We ran ωB97X-D3(BJ) on the TS of the addition channel leading to Mo(NH2O)(OH)Br2 in the gas-phase reaction of MoO2Br2 with NH3 (triplet path, step 1 of 2) and found that its H-N bond length (bond that breaks during the reaction) is 1.01 Å, its H-N Mayer bond order (bond broken by the reaction) is 0.97, its H-O bond distance (bond that forms during the reaction) is 2.15 Å, its bond order (Mayer) of the H–O bond formed on going from reactants to products is 0.00, its N-O bond distance (bond that forms during the reaction) is 4.15 Å and its bond order (Mayer) of the N–O bond formed on going from reactants to products is 0.00.
We ran ωB97X-D3(BJ) on the product complex of the gas-phase reaction Si(CH3)3(NHSi(CH3)3) + Si(NH2)(OSiH3)3 → Si(CH3)3(NHSi(OSiH3)3) + Si(CH3)3(NH2) (singlet; second reactant: a molecular model of an amino group on oxide; surface modeled: silicon oxynitride) and found that its H-N bond distance (bond that forms during the reaction) is 1.01 Å and its bond order (Mayer) of the H–N bond formed on going from reactants to products is 0.94.
We ran ωB97X-D3(BJ) on the gas-phase reaction HN(CH3)2 + cyclo[CH2SiH2CH2SiH2] → CH3N(CH3)SiH2CH2SiH2CH3 (second reactant: a molecular model of a carbosilane ring of two Si; surface modeled: a low-k organosilicate) and found that its r_H–N (broken bond, product geometry) is 4.30 Å, its Mayer bond order of the broken H-N bond in the product is 0.00, its newly formed H–C bond distance in the product is 1.10 Å, its MBO(H–C) for the new bond in the product is 0.93, its newly formed Si–N bond distance in the product is 1.72 Å and its MBO(Si–N) for the new bond in the product is 1.07.
We ran ωB97X-D3(BJ) on the product complex of the gas-phase protolysis Cu(Me-amd) + HCOOH → Cu(HCOO) + HMe-amd (singlet; HMe-amd: N,N'-dimethylacetamidine, Me-amd: N,N'-dimethylacetamidinate) and found that its H-N bond distance (bond that forms during the reaction) is 1.03 Å and its bond order (Mayer) of the H–N bond formed on going from reactants to products is 0.93.
We ran ωB97X-D3(BJ) on the transition state of the gas-phase silylation Nb(N(CH3)2)5 + SiH4 → Nb(N(CH3)2)4(SiH3) + HN(CH3)2 (singlet path) and found that its H-N distance (forming bond) is 1.40 Å and its Mayer bond order of the incipient H···N bond is 0.28.
When the homogeneous gas reaction MoO2Br2 + NH3 → MoO(NH2)(OH)Br2 (addition route) is calculated with ωB97X-D3(BJ), the r_H–N (broken bond, product geometry) is 4.14 Å, the Mayer bond order of the broken H-N bond in the product is 0.00, the newly formed Mo–N bond distance in the product is 1.91 Å, the MBO(Mo–N) for the new bond in the product is 1.29, the newly formed H–O bond distance in the product is 0.97 Å and the MBO(H–O) for the new bond in the product is 0.94.
We ran ωB97X-D3(BJ) on the reactant complex of the gas-phase reaction Ru(dmbd)(CO)2 + SiH3NHSiH3 → RuH(N(SiH3)2)(dmbd)(CO)2 (singlet; second reactant: a molecular model of an imide bridge; surface modeled: silicon nitride; dmbd: 2,3-dimethylbutadiene) and found that its H-N bond length (bond that breaks during the reaction) is 1.01 Å, its H-N Mayer bond order (bond broken by the reaction) is 0.91, its Ru-H bond distance (bond that forms during the reaction) is 3.57 Å, its bond order (Mayer) of the Ru–H bond formed on going from reactants to products is 0.00, its Ru-N bond distance (bond that forms during the reaction) is 3.45 Å and its bond order (Mayer) of the Ru–N bond formed on going from reactants to products is 0.00.
When the gas-phase reaction C6H5NH2 + cyclo[CH2SiH2CH2SiH2] → C6H5NHSiH2CH2SiH2CH3 (second reactant: a molecular model of a carbosilane ring of two Si; surface modeled: a low-k organosilicate) is calculated with ωB97X-D3(BJ), the r_H–N (broken bond, product geometry) is 4.53 Å, the Mayer bond order of the broken H-N bond in the product is 0.00, the newly formed H–C bond distance in the product is 1.10 Å, the MBO(H–C) for the new bond in the product is 0.94, the newly formed Si–N bond distance in the product is 1.74 Å and the MBO(Si–N) for the new bond in the product is 1.05.